Calculations on the reaction C4H9S* → C4H8 + S* + H* at a full inhibitor layer of butanethiol (bound by BuSH + OH* → C4H9S* + H2O; 4.1 per nm²) on amorphous WO3 with 4.1 OH per nm² (a model of tungsten's native oxide) (1.46 nm² cell) with ωB97M-V//r²SCAN+rVV10 (remark: r2SCAN+rVV10 missed its lab check on layers' densities and losses; one patch of a glass that a learned potential made) yield an activation barrier of 2.23 eV, a reaction energy (to the adsorbed products) of 0.99 eV, a reaction energy (to the separated products) of 1.57 eV and a desorption energy of the gaseous product of 0.59 eV.
Calculations on gaseous GaFI (name: fluoroiodogallium) with B2GP-PLYP-D3(BJ)//ωB97X-D3(BJ) (remark: not checked against measurements) yield a vertical ionization energy of 8.97 eV, an adiabatic ionization energy of 8.06 eV and an adiabatic electron affinity of 3.01 eV.
With HSE06-D3(BJ)//r²SCAN+rVV10, we obtain for the reaction AsH2C(CH3)3(g) → AsHC(CH3)3* + H* (dissociative adsorption) at the two atoms of one dimer (bare Ge and bare Ge) on 2×1 reconstruction of the clean Ge(001) surface (slab model with a 2.56 nm² lateral cell) (remark: r2SCAN+rVV10 missed its lab check on barriers) an activation barrier (from the adsorbed state) of 0.81 eV, a transition-state energy (relative to the separated reactants) of -0.68 eV and a reverse barrier of 1.36 eV.
Calculations on wurtzite GaN with Zn on 16.7% of the cation sites and Hf on 16.7% of the cation sites ((0001) film at 0% biaxial strain, one quasi-random Ga32Zn8Hf8N48 cell, single domain) with r2SCAN (remark: not checked against measurements) yield an elastic constant C11 of 296 GPa, an elastic constant C12 of 133 GPa, an elastic constant C13 of 112 GPa, an elastic constant C33 of 274 GPa and an elastic constant C44 of 78 GPa.
With r²SCAN+rVV10, we obtain for the reaction Ru(EtCp)2 → C14H17Ru* + H* (by C-H scission; Ru(EtCp)2 = bis(ethylcyclopentadienyl)ruthenium) at a full inhibitor layer of diethyl sulfide (bound by Et2S → C4H9S* + ½ H2; 2.7 per nm²), less one molecule per cell, on pristine Cu(111) (1.48 nm² of surface per supercell) (remark: the inhibitors move aside, over an unknown barrier) a Bader charge of the reacting Cu atom at the transition state of 0.17 e, a Bader charge of the reacting C atom at the transition state of -0.29 e and a Bader charge of the reacting H atom at the transition state of -0.06 e.
With transition-state theory on HSE06-D3(BJ)//r²SCAN+rVV10, we obtain for HfCl4 adsorbed on a full inhibitor layer of benzenethiol (bound by PhSH + NH2* → C6H5S* + NH3; 3.4 per nm²) on a-Si3N4 with 4.3 NH2/nm² and 4.3 NH/nm² (1.16 nm² surface unit cell, gas-phase pressure of 10 Pa) (remark: not checked against measurements; one patch of a glass that a learned potential made; the slab has a lower form; with estimated vibrations) a log10 of the equilibrium fractional coverage by the intact molecule, ignoring reactions (250 °C) of -8.0.
Calculations on the gas-phase dissociative ionization e⁻ + 2-C4F6 → CF3CC + CF3⁺ + 2 e⁻ (parent molecule: hexafluoro-2-butyne) with ωB97M-V//ωB97X-D3(BJ) yield a thermochemical threshold energy at 0 K of 14.42 eV.
Calculations on an In atom (neighbours O at 2.10, 2.11, 2.12, 2.14 and 2.18 Å; nearest metal Zn at 2.96 Å; 4.4 Å from the defect) at an O vacancy (charge +1; the missing O was bonded to 1 In and 3 Zn; nearest metals Zn at 1.8 Å, In at 2.0 Å, Zn at 2.5 Å, Zn at 2.8 Å and Zn at 3.7 Å) in amorphous In-Ga-Zn oxide (In:Ga:Zn = 5:1:6) with r2SCAN (remark: a learned potential made the glass; it may ionize in a larger cell; this form is never the stable one in HSE06) yield a net s spin on the atom (in its PAW sphere) of 0.002 electrons, a net p spin on the atom (in its PAW sphere) of 0.000 electrons and a net d spin on the atom (in its PAW sphere) of 0.000 electrons.
Calculations on the surface step NH3* + O* → NH2* + OH* on the (321) face of molybdenum with harmonic transition-state theory on r²SCAN+rVV10//rev-vdW-DF2 (remark: the same calculation in rev-vdW-DF2 missed its lab check on barriers) yield a log10 of the backward rate constant in s⁻¹ (300 °C, per site at unit coverages) of 2.8.
With harmonic transition-state theory on rev-vdW-DF2, we obtain for Si3H8(ads) → SiH3SiH2SiH2(ads) + H(ads) on CoSi2(111) (Si termination, Si precoverage 16.1 nm⁻²) (slab area 1.12 × 10⁻¹⁴ cm² per cell) (remark: this method missed its lab check on clean surfaces' barriers) a log10 of the forward rate constant in s⁻¹ (200 °C) of 7.1, a log10 of the forward rate constant in s⁻¹ (300 °C) of 7.9, a log10 of the forward rate constant in s⁻¹ (400 °C) of 8.6, a log10 of the backward rate constant in s⁻¹ (300 °C, per site at unit coverages) of 0.6 and a log10 of the reaction probability per collision from the gas (300 °C) of -4.6.
Calculations on a Ga atom (with a share of the trapped electrons; neighbours O at 1.84, 1.92 and 2.02 Å; nearest metal In at 2.64 Å; 3.41 Å from the defect) at interstitial H (charge -1; as a hydroxyl; nearest metals Ga at 2.7 Å, In at 2.7 Å, In at 2.8 Å, In at 2.9 Å and In at 3.1 Å) in amorphous In-Ga-Zn oxide (In:Ga:Zn = 2:2:1) with LAK ΔSCF on r²SCAN geometries (remark: not checked against measurements; a learned potential made the glass; metals trap two of the electrons, and in HSE06 such forms are almost never as stable as charge +1; without the cell's charged background, about 0.2 eV higher per unit of positive charge) yield a core-level Ga 2p binding-energy shift (relative to its element's mean in the defect-free film) of -0.61 eV.
Calculations on N_O in wurtzite zinc oxide (charge +1, spin 1, about C1 symmetry, nucleus: O with 4 Zn at 1.96 to 1.99 Å, 3.12 Å from the atom with the most spin) with DD-PBE0 on HSE06 geometries (remark: this charge is never the stable one) yield an isotropic ¹⁷O hyperfine coupling a of -3.34 MHz, an axial ¹⁷O hyperfine coupling b (A∥ = a + 2b) of -3.67 MHz, a quadrupole coupling eQVzz/h of ¹⁷O of -0.63 MHz and a net spin on the atom (in its Voronoi cell) of 0.038 electrons.
Calculations on B on Si's site next to interstitial Si in diamond cubic Si (Fd-3m) (charge 0, spin 1/2, about Cs symmetry, nucleus: Si with 4 Si at 2.33 to 2.36 Å, 3.25 Å from the atom with the most spin) with HSE06 (remark: this charge is never the stable one; the isotropic part lacks core polarization) yield a principal ²⁹Si hyperfine value (smallest in size) of -59.7 MHz, a principal ²⁹Si hyperfine value (middle in size) of -60.6 MHz and a principal ²⁹Si hyperfine value (largest in size) of -113 MHz.
Calculations on Ir(EtCp) adsorbed on Al/Ir-terminated IrAl(110) with RPBE//rev-vdW-DF2 (remark: the same calculation in rev-vdW-DF2 missed its lab check) yield a formation energy (against Ir(s), CH4(g) and H2(g)) of 8.03 eV.
Calculations on the aqueous conversion of [Ni(C4H5O6)(H2O)4]⁺ (octahedral, triplet, ligand bound by 1 alcohol OH and 1 carboxyl O, protonated at alcohol O, carboxyl O and coordinated alcohol O) to [Ni(C4H5O6)(H2O)5]⁺ (octahedral, triplet, ligand bound by 1 carboxyl O, protonated at alcohol O ×2 and carboxyl O) (balanced by liquid water; ligand, in any protonation state: L-tartrate) with r²SCAN-D4/SMD//B3LYP-D4 with no outer waters (remark: not checked against measurements) yield a standard Gibbs energy change at 25 °C of 4.9 kJ/mol.
With DD-PBE0, we obtain for a-In2O3:H_i (independent structural model 5 with 180 atoms) (remark: a learned potential made the glass; not checked against measurements) a transition level below conduction band (+1/-1, between each charge's most stable site, counting only the hydride at -1) of -1.11 eV and a transition level below conduction band (+1/-1, between each charge's most stable site) of -0.73 eV.
Calculations on gaseous Y(tBu)Cl2 (name: (tert-butyl)dichloroyttrium) with ωB97X-D3(BJ) yield a Y-C distance (center to ligand) of 2.280 Å, a Y-Cl distance (center to ligand) of 2.465 Å, a C-Y-Cl angle of 115 degrees and a Cl-Y-Cl angle of 129 degrees.
With ωB97M-V//r²SCAN+rVV10, we obtain for the reaction O-H* + Hf(MeCp)2Me(OMe) → O-Hf(MeCp)2Me* + MeOH (Hf(MeCp)2Me(OMe) = methoxo(methyl)bis(methylcyclopentadienyl)hafnium) on a-Al2O3 (7.2 OH/nm²) (2.22 nm² of surface per supercell) (remark: r2SCAN+rVV10 missed its lab check on barriers; a lower path may exist; includes a rearrangement of the surface; one patch of a glass that a learned potential made; the slab has a lower form) an activation barrier (from the adsorbed state) of 0.81 eV.
Calculations on an intermediate local minimum on the gas-phase silylation path from RhCl(CO)2 + SiH4 to Rh(SiH3)(CO)2 + HCl (singlet, whose only reacting bonds are the old Rh-Cl and the new Rh-Si, off the path) with ωB97X-D3(BJ) yield an entropy at 298 K and 1 bar relative to the separated reactants of -140.5 J/(mol K), a Rh-H distance (additional bond between the two reactants) of 1.57 Å, a Rh-H Mayer bond order (additional bond between the two reactants) of 0.73 and a total Hirshfeld charge on the first reactant's atoms of 0.07 e.
With HSE06 ΔSCF on r²SCAN+rVV10 geometries, we obtain for a C atom (bonded to H and 2 C; one of 2 alike) of gaseous bis(acetylacetonato)tin (Sn(acac)2) (isolated molecular species) a core-level C 1s binding energy (from the vacuum level, calibrated to one measured line) of 289.55 eV and a core-level C 1s binding-energy shift (relative to C bonded to 4 H in gaseous CH4) of -1.29 eV.
Calculations on the gas-phase dissociation BMe2(SMe) → BMe2 + SMe with ωB97M-V//ωB97X-D3(BJ) (remark: not checked against measurements) yield a bond dissociation energy at 0 K of 4.59 eV.
Calculations on an O atom (bonded to 3 Al at 1.77 to 1.83 Å; 2.3 Å into the amorphous Al2O3 from the interface) in a stack of Al2O3 layer on the (001) surface of germanium with HSE06 ΔSCF (remark: atoms' shifts narrowly missed their lab check; one small model of the interface) yield a core-level O 1s binding-energy shift (relative to the mean line inside the amorphous Al2O3) of -0.25 eV.
With r²SCAN with half a core hole, we obtain for an O atom (of a hydroxyl; neighbours Zn at 2.00 Å (which has 4 O), Zn at 2.12 Å (5 O), Zn at 2.19 Å (5 O); H at 0.990 Å; 0.99 Å from the defect) at interstitial H (charge +1; as a hydroxyl; nearest metals Zn at 2.4 Å, Zn at 2.5 Å, Zn at 2.6 Å, Zn at 2.8 Å and Zn at 2.9 Å) in amorphous multicomponent oxide with In, Ga and Zn cations in a mole ratio of 1:3:6 (broadening = 1 eV, energy calibrated to expt. ZnO peak) (remark: such values missed their lab check; a learned potential made the glass; includes a lasting rearrangement of the glass) an onset of the O K-edge absorption (where the cross-section reaches 0.25 Mb) of 533.61 eV, a centroid of the O K-edge absorption (over 528 to 548 eV) of 539.93 eV, a peak energy of the O K-edge absorption (1st of 2 peaks) of 535.4 eV and a peak energy of the O K-edge absorption (2nd of 2 peaks) of 538.9 eV.
Calculations on gaseous ScCl(OEt) (name: chloro(ethoxo)scandium) with ωB97M-V//ωB97X-D3(BJ) (remark: not checked against measurements) yield an adiabatic electron affinity of 1.01 eV.
With PBEsol on HSE06 geometries, we obtain for N_O in A-lanthana (charge 0, spin 1/2, on the O site with 6 La at a mean 2.73 Å, about D3d symmetry, nucleus: La with 7 O at 2.36 to 2.74 Å, 4.78 Å from the atom with the most spin, mean of 6 alike) (remark: the isotropic part lacks core polarization) an isotropic ¹³⁹La hyperfine coupling a of 0.50 MHz and an axial ¹³⁹La hyperfine coupling b (A∥ = a + 2b) of 0.37 MHz.
Calculations on Hf-O bond breaking by H3PO4(aq) in HfO2 modeled as a Hf(OH)2F-OHf(OH)3 cluster (microsolvated by 3 extra waters, 1 mol/L etchant, metal binds the entering ligand first) with ωB97M-V/SMD//B3LYP-D4 (remark: this method missed its lab check; the change with temperature is unreliable; the metal has fewer neighbors than in many solids, so may react far more easily than its film; the metal may hold too few waters; ωB97M-V's barriers on metals are below measured ones; forms with a further bridge, which can be much lower, were left out) yield a Gibbs energy barrier at 80 °C (largest rise from the reactants or any minimum reached first) of 73.0 kJ/mol, a log10 of the Eyring rate per bond in s⁻¹ (80 °C, 1 mol/L of etchant) of 2.1, a Gibbs energy barrier at 160 °C (largest rise from the reactants or any minimum reached first) of 72.8 kJ/mol and a log10 of the Eyring rate per bond in s⁻¹ (160 °C, 1 mol/L of etchant) of 4.2.
With HSE06 ΔSCF on r²SCAN+rVV10 geometries, we obtain for a surface O atom (bonded to 2 Si, and to Hf of the adsorbate; 1.5 Å below the adsorbate-free surface's top heavy atom; one of 2 alike) beside intact adsorbed HfBr4 on amorphous SiO2 with 4.1 Si-CH3 per nm² (coverage 0.69 per nm²) (remark: its lab check passed, but had no case like this; one small patch, and a learned potential made the glass) a core-level O 1s binding energy (from the vacuum level of the adsorbate-free surface, calibrated to one measured line) of 537.80 eV and a core-level O 1s binding-energy shift (relative to the substrate's own line) of 0.52 eV.
Calculations on the decomposition of adsorbed Ta(NH3)Br5 to adsorbed Ta(NH2)Br5 and adsorbed H on the nitrogen-terminated (10-11) face of ε-TaN with r²SCAN+rVV10//rev-vdW-DF2 (remark: this method puts whole depositions too far uphill) yield a reaction energy (each species adsorbed separately) of -1.52 eV.
With rev-vdW-DF2, we obtain for CH3N(CH2)CH2CHN(CH2)CH3 adsorbed on the Co/Si termination of CoSi(100) a shortest bond from adsorbate C to surface Co of 1.96 Å, a shortest bond from adsorbate N to surface Co of 2.02 Å, a shortest bond from adsorbate C to surface Si of 1.96 Å, a longest C-N bond length within the adsorbate of 1.50 Å and a C-C bond length within the adsorbate of 1.52 Å.
With r²SCAN ΔSCF on HSE06 geometries, we obtain for an O atom (bonded to 2 Si at 1.62 to 1.64 Å with an angle of 136°; 2.9 Å from the defect's centre; 6.3 Å into the amorphous SiO2 from the interface) at an O vacancy with added NH (charge 0; 6.3 Å into the amorphous SiO2 from the interface) in a stack of a-SiO2 on a-InGaZnO4 (model 2) (remark: atoms' shifts narrowly missed their lab check; one small model of the interface; includes this model's interface dipole) a core-level O 1s binding-energy shift (relative to the mean line inside the amorphous InGaZnO4 without the defect) of 1.81 eV.
Calculations on the fragmentation pathway [BH(CO)]⁺ → B(CO) + [H]⁺ (gas phase) with ωB97M-V//ωB97X-D3(BJ) (remark: not checked against measurements) yield a dissociation energy at 0 K of 8.77 eV.
Calculations on the CH2NH2* → CH2NH* + H* step on the Si-terminated RhSi(011) slab (MnP prototype, axes b < a < c) with harmonic transition-state theory on RPBE//rev-vdW-DF2 yield a log10 of the forward rate constant in s⁻¹ (200 °C) of 4.7, a log10 of the forward rate constant in s⁻¹ (300 °C) of 6.1, a log10 of the forward rate constant in s⁻¹ (400 °C) of 7.1 and a log10 of the backward rate constant in s⁻¹ (300 °C, per site at unit coverages) of 7.2.